Calculated properties

| Compound | Space group | Theory | Result |
|---|---|---|---|
| CaAg2Zn2 | I4/mmm, tetragonal | r²SCAN | ρ_calc 6.40 g cm⁻³; DOS at the Fermi level 0.405 per eV per atom |
| zirconium monoboride | Pmmm, orthorhombic | GGA-PBE | K_0 158 GPa |
| UFe2Si2 | I4/mmm, tetragonal | r²SCAN | ΔH_f -0.4 eV/atom |
| SrMn(PO4)2 | C2/c, monoclinic | r2SCAN+U | ΔH_f -2.6 eV/atom |